First-principles data

orthorhombic CrMoN2 [Pmm2], neutral missing Cr atom, 32-atom host supercell; DFT (PBEsol); density of states within about 0.4 eV of the Fermi level: 0.544 states/eV per atom; net spin moment of the cell: 0.003 μB; largest spin moment on one atom: 0.002 μB; spin polarisation near the Fermi level: 0.50 %
W2MoN3 [Pmn21]; PW91; density of states within about 0.4 eV of the Fermi level: 0.543 states/eV per atom
titanium(III) nitride (TiN); DFT (PBEsol); density of states within about 0.4 eV of the Fermi level: 0.414 states/eV per atom
CuZnS2 [P-4m2], neutral Zn vacancy, 32-atom cell; DFT (PBEsol); density of states within about 0.4 eV of the Fermi level: 0.625 states/eV per atom
tetragonal Ni2TlSe2 [I4/mmm], substitutional Cl on the Se site, 1-in-10 replacement; DFT (PBE); density of states within about 0.4 eV of the Fermi level: 0.696 states/eV per atom
hexagonal NbWS4 [P-6m2], substitutional Ta on the Nb site, 1-in-4 replacement; DFT (PBE); density of states within about 0.4 eV of the Fermi level: 0.349 states/eV per atom
monoclinic Hf2Ti4C3N3 [C2]; r2SCAN meta-GGA; density of states within about 0.4 eV of the Fermi level: 0.294 states/eV per atom
tetragonal Ba4Ru2TaNbO12 [I4/mmm]; r2SCAN meta-GGA; density of states within about 0.4 eV of the Fermi level: 0.210 states/eV per atom; spin polarisation near the Fermi level: -59.96 %; largest spin moment on one atom: 0.888 μB
TaNb3PN3 [Pm], O substituting for N (site 2 of 3), 1 in 12; WC; density of states within about 0.4 eV of the Fermi level: 0.161 states/eV per atom
3R-calcium disilicide, substitutional Sb on the Si site, 12.5% Sb-doped, under -1.2% (0001) epitaxial strain; DFT (PBEsol); density of states within about 0.4 eV of the Fermi level: 0.329 states/eV per atom
CaCu5-type LaCu5, substitutional Hf on the La site, x_Hf = 25%; WC; density of states within about 0.4 eV of the Fermi level: 0.602 states/eV per atom
SnGe4 [I-4m2]; rSCAN; density of states within about 0.4 eV of the Fermi level: 0.047 states/eV per atom